r2SCAN predicts that non-crystalline IZO (In:Zn = 88:12) (remark: a learned potential made the glass) has a zero-frequency dielectric constant of 15.7. r2SCAN with HSE06's shift gives non-crystalline Se-Ge-Te (27 at.% Ge and 14 at.% Te, balance Se) (remark: a learned potential made the glass) an index of refraction at 1550 nm of 2.686. r2SCAN with HSE06's shift gives non-crystalline lanthanum zirconium tantalum oxide (La0.41Zr0.3Ta0.29O1.94) (remark: a learned potential made the glass) a calculated optical band gap (Tauc) of 5.03 eV and an index of refraction at 633 nm of 2.119. r2SCAN+rVV10 predicts that non-crystalline aluminum silicon titanium oxide (Al0.73Si0.16Ti0.11O1.635) (remark: a learned potential made the glass) has a density of 3.062 g/cm3, a modulus of elasticity in tension of 123 GPa, an avg. CN of cations of 4.54, an average nearest-neighbor bond length of 1.795 Å and a formation energy per atom (E_form) of -3.16 eV/atom. r2SCAN predicts that non-crystalline hafnium barium titanium oxide (Hf0.51Ba0.4Ti0.09O1.6) (remark: a learned potential made the glass) has a zero-frequency dielectric constant of 15.7. r2SCAN predicts that amorphous Sb28Ag20Se52 (remark: a learned potential made the glass) has a zero-frequency dielectric constant of 26.8. r2SCAN+rVV10 gives non-crystalline Si0.447N0.553:H (15 at.% H, 2.810 g/cc) (remark: a learned potential made the glass) a modulus of elasticity in tension of 218 GPa, an average nearest-neighbor bond length of 1.768 Å, a formation energy per atom (E_form) of -0.874 eV/atom and a hydrostatic pressure P of -1.7 GPa. r2SCAN with HSE06's shift gives non-crystalline Te-Si-Se-Ge (30 at.% Si, 16 at.% Se and 15 at.% Ge, balance Te) (remark: a learned potential made the glass; this method failed a lab check: Tauc gap, between like materials) a calculated optical band gap (Tauc) of 1.11 eV. r2SCAN+rVV10 gives non-crystalline barium aluminum hafnium scandium oxide (Ba0.3Al0.28Hf0.23Sc0.19O1.465) (remark: a learned potential made the glass) a density of 5.434 g/cm3, a modulus of elasticity in tension of 82.3 GPa, an avg. CN of cations of 5.77, an average nearest-neighbor bond length of 2.286 Å and a formation energy per atom (E_form) of -3.46 eV/atom. r2SCAN with HSE06's shift predicts that non-crystalline hafnium strontium scandium oxide (Hf0.6Sr0.35Sc0.05O1.625) (remark: a learned potential made the glass) has a calculated optical band gap (Tauc) of 5.42 eV and an index of refraction at 633 nm of 1.952. r2SCAN predicts that non-crystalline tin gallium silicon germanium oxide (Sn0.69Ga0.15Si0.11Ge0.05O1.925) (remark: a learned potential made the glass) has a zero-frequency dielectric constant of 12.4. r2SCAN+rVV10 predicts that non-crystalline tin magnesium gallium indium oxide (Sn0.46Mg0.21Ga0.18In0.15O1.625) (remark: a learned potential made the glass) has a density of 5.804 g/cm3, a modulus of elasticity in tension of 123 GPa, an avg. CN of cations of 5.36, an average nearest-neighbor bond length of 2.046 Å and a formation energy per atom (E_form) of -1.99 eV/atom. r2SCAN+rVV10 gives non-crystalline aluminum titanium germanium oxide (Al0.54Ti0.33Ge0.13O1.73) (remark: a learned potential made the glass) a density of 3.624 g/cm3, a modulus of elasticity in tension of 129 GPa, an avg. CN of cations of 4.89, an average nearest-neighbor bond length of 1.855 Å and a formation energy per atom (E_form) of -3.02 eV/atom. r2SCAN with HSE06's shift gives non-crystalline ZrLaAlSiON (25.4 at.% Zr, 6.4 at.% La, 4.8 at.% Al, 3.2 at.% Si, 33.2 at.% O and 27.1 at.% N) (remark: a learned potential made the glass) a calculated optical band gap (Tauc) of 3.34 eV and an index of refraction at 633 nm of 2.388. r2SCAN with HSE06's shift predicts that non-crystalline Si0.421N0.579:H (5 at.% H, 2.577 g/cc) (remark: a learned potential made the glass; this method failed a lab check: refractive index) has an index of refraction at 633 nm of 1.983. r2SCAN gives non-crystalline AlYHfON (24.8 at.% Al, 14.4 at.% Y, 4.4 at.% Hf, 34.4 at.% O and 22 at.% N) (remark: a learned potential made the glass) a zero-frequency dielectric constant of 14.1.